Calculated properties

According to RPBE//rev-vdW-DF2, the reaction IrCp(CO)2* → Ir(CO)2* + (Cp)* on Ir(211) precovered with 5.5 H per nm² (1.82 nm² cell) (remark: the saddle is mainly another motion than the bond's breaking; the clean surface's value is doubtful) has a transition-state energy relative to that on the clean surface, both referenced to the gas phase of 1.73 eV. According to optB88-vdW//rev-vdW-DF2, the reaction Ru(dmpd)2* + O* → Ru(dmpd)* + CH3C(CH2)CHC(CH2)(CH3)O* on Ru(10-15) precovered with 5.9 O per nm² (1.69 nm² cell, dmpd: 2,4-dimethylpentadienyl) (remark: the same calculation in rev-vdW-DF2 missed its lab check on clean surfaces' barriers; the layer rearranges into a higher form than its reference, and a lower one may exist; the search may have missed a lower arrangement of the layer; DFT didn't follow the whole path; it binds differently on the clean surface; the clean surface's cell may differ in width; the clean surface's value is doubtful) has a transition-state energy relative to that on the clean surface, both referenced to the gas phase of 1.29 eV. According to optB88-vdW//rev-vdW-DF2, the reaction Co(CO)4* → Co(CO)3* + CO* on Co/Si-terminated CoSi(100) precovered with 13.7 Si per nm² (1.17 nm² cell) (remark: the same calculation in rev-vdW-DF2 missed its lab check on clean surfaces' barriers; the saddle has no imaginary mode on a rigid slab; the surface itself rearranges; the clean surface's value is doubtful) has a transition-state energy relative to that on the clean surface, both referenced to the gas phase of 0.72 eV. At the optB88-vdW//rev-vdW-DF2 level, the reaction Co(iPr-amd)2* → Co(CH3CH(CH3)NC(CH2)NCH(CH3)CH3)(iPr-amd)* + H* on Si-terminated CoSi2(111) precovered with 6.1 Co per nm² (1.49 nm² cell, iPr-amd: N,N'-diisopropylacetamidinate) (remark: the same calculation in rev-vdW-DF2 missed its lab check on clean surfaces' barriers; the program warned about an electronic state; the clean surface was searched harder than the layer; it binds differently on the clean surface) shows a transition-state energy relative to that on the clean surface, both referenced to the gas phase of -1.14 eV. At the rev-vdW-DF2 level, the reaction Rh(cod)(Cp)* → Rh(cyclo[CCH2CH2CHCHCH2CH2CH])(Cp)* + H* on Rh(211) precovered with 7.9 NH per nm² (1.78 nm² cell, cod: 1,5-cyclooctadiene) (remark: this method missed its lab check on clean surfaces' barriers; it binds differently on the clean surface) shows a transition-state energy relative to that on the clean surface, both referenced to the gas phase of 3.17 eV. At the rev-vdW-DF2 level, the reaction SiH3CH3* → SiH2CH3* + H* on Si-terminated tetragonal MoSi2(112) precovered with 6.5 Br per nm² (1.24 nm² cell) (remark: this method missed its lab check on clean surfaces' barriers; the layer has a lower arrangement that the search missed; the surface itself rearranges; the layer rearranges into a higher form than its reference, and a lower one may exist; it binds differently on the clean surface) shows a transition-state energy relative to that on the clean surface, both referenced to the gas phase of 0.84 eV. According to optB88-vdW//rev-vdW-DF2, MoOBr2* dissociation into MoOBr* and Br* on Si-terminated Mo3Si(110) with 11.8 preadsorbed O atoms per nm² (lateral cell area: 1.35 nm²) (remark: the same calculation in rev-vdW-DF2 missed its lab check on clean surfaces' barriers; the layer has a lower arrangement that the search missed; the saddle has no imaginary mode on a rigid slab; the surface itself rearranges; the layer rearranges into a higher form than its reference, and a lower one may exist) has a transition-state energy relative to that on the clean surface, both referenced to the gas phase of 1.46 eV. At the r2SCAN+rVV10//rev-vdW-DF2 level, the reaction Al(CH3)3* → Al(CH3)2* + CH3* on Al-terminated RuAl(100) precovered with 2.5 Me-amd per nm² (1.61 nm² cell, Me-amd: N,N'-dimethylacetamidinate) (remark: the same calculation in rev-vdW-DF2 missed its lab check on clean surfaces' barriers; the layer rearranges into a higher form than its reference, and a lower one may exist; the clean surface's cell may differ in width) shows a transition-state energy relative to that on the clean surface, both referenced to the gas phase of 0.43 eV. According to optB88-vdW//rev-vdW-DF2, H2* → 2 H* on Al/Ir-terminated IrAl(110) at 4.9 I nm⁻² precoverage (lateral cell area: 1.02 nm²) (remark: the same calculation in rev-vdW-DF2 missed its lab check on clean surfaces' barriers; the clean surface's value is doubtful; it binds differently on the clean surface) has a transition-state energy relative to that on the clean surface, both referenced to the gas phase of 1.00 eV. According to optB88-vdW//rev-vdW-DF2, the dissociation of adsorbed CH3CH2OH into adsorbed CH3CHOH and H on C6H6-precovered Mo(110) (1.7 C6H6 per nm²) (lateral cell area: 1.75 nm²) (remark: the same calculation in rev-vdW-DF2 missed its lab check on clean surfaces' barriers; the clean surface's cell may differ in width) has a transition-state energy relative to that on the clean surface, both referenced to the gas phase of 0.11 eV. According to rev-vdW-DF2, the reaction SiH3N(CH3)2* → N(CH3)2* + SiH3* on Si-terminated MnP-type RhSi(011) (axes b < a < c) precovered with 3.8 N(CH3)2 per nm² (lateral cell area: 1.58 nm²) (remark: this method missed its lab check on clean surfaces' barriers; the layer rearranges into a higher form than its reference, and a lower one may exist; only an estimate, as no saddle converged; it binds differently on the clean surface) has a transition-state energy relative to that on the clean surface, both referenced to the gas phase of 0.99 eV. At the rev-vdW-DF2 level, the reaction H2* → 2 H* on Si-terminated C54-TiSi2(111) precovered with 17.6 H per nm² (lateral cell area: 1.36 nm²) (remark: this method missed its lab check on clean surfaces' barriers; the layer has a lower arrangement that the search missed; the barrier may be too high, as the path starts above the reactants' lowest state; the surface itself rearranges; the layer rearranges into a higher form than its reference, and a lower one may exist; the search may have missed a lower arrangement of the layer; may include a further rebuilding of the surface; DFT didn't follow the whole path; it binds differently on the clean surface) shows a transition-state energy relative to that on the clean surface, both referenced to the gas phase of 0.34 eV. At the optB88-vdW//rev-vdW-DF2 level, the reaction TaI2* → TaI* + I* on Al-terminated Al3Ta(110) precovered with 17.2 Al per nm² (1.4 nm² cell) (remark: the same calculation in rev-vdW-DF2 missed its lab check on clean surfaces' barriers; the top lies below the separated reactants or products) shows a transition-state energy relative to that on the clean surface, both referenced to the gas phase of -0.02 eV. At the RPBE//rev-vdW-DF2 level, the reaction Cu(hfac)(cod)* → Cu(cyclo[CCH2CH2CHCHCH2CH2CH])(hfac)* + H* on Al-terminated θ-CuAl2(001) precovered with 15.9 Al per nm² (1.83 nm² cell, cod: 1,5-cyclooctadiene, hfac: hexafluoroacetylacetonate) (remark: the surface itself rearranges; the clean surface was searched harder than the layer; it binds differently on the clean surface) shows a transition-state energy relative to that on the clean surface, both referenced to the gas phase of 0.32 eV. According to RPBE//rev-vdW-DF2, adsorbed SiH2Cl2 → adsorbed SiHCl2 + adsorbed H on Ni/Si-terminated NiSi(111) bearing 0.6 iPr-dad ligands per nm² (1.54 nm² cell, iPr-dad: 1,4-diisopropyl-1,4-diazabutadiene) (remark: the clean surface's cell may differ in width; it binds differently on the clean surface) has a transition-state energy relative to that on the clean surface, both referenced to the gas phase of 0.13 eV.